DFT results

formula; symmetry; method; remark; energy of mixing from BN and AlN in the P-6m2 structure [meV/atom]
Al₂BN₃; Amm2, no. 38; optPBE-vdW; doubtful: the cell and its end members may not have kept one structure; 112.5